First-principles data

Sn8Pb7NaTe16 (Cm, No. 8), nonmagnetic calculation by HSEsol => average volume per atom 32 Å³ per atom
HgAg2GeTe2Se2 (C2, No. 5), Zn_Hg defect by the study of a defect (r2SCAN+rVV10, against HSE06's band edges) => defect formation energy at mid-gap under the most favorable growth conditions 0.36 eV